DFT results

| Crystal | System | Functional | Remark | Result |
|---|---|---|---|---|
| Nb at the Σ13 symmetric tilt grain boundary of hcp Ru with boundary plane (31-40) and tilt axis [0001] | solute on the Ru site 0.9 Å away from the interface plane, boundary area of 0.83 nm² per solute atom | DFT-r2SCAN | this method missed its lab check | E_seg relative to a substitutional site in bulk Ru (negative if bound) -0.52 eV |
| Zn at the coincidence interface of Ru(0001) with Ti(0001) | substituting on the most compressed Ru site, one solute atom per 1.01 nm², matched at 16:13 surface cells, rotated by 13.9°, Ti strained by 2.2% and 2.2% | DFT-r2SCAN | not checked against measurements; an idealized interface, with no sites tried inside the Ti | E_seg relative to a substitutional site in bulk Ru (negative if bound) -0.24 eV |
| In segregant at the Ti-terminated Ru(0001)/TiN(111) coincidence interface | Γ = 1/1.01 atoms/nm², 16:13 interface supercell, twisted by 13.9°, TiN lattice strained 0.3% and 0.3% | DFT-r2SCAN | not checked against measurements; an idealized interface, with no sites tried inside the TiN | solute segregation energy to the lowest-energy site from a substitutional site in bulk Ru (negative if bound) -0.73 eV |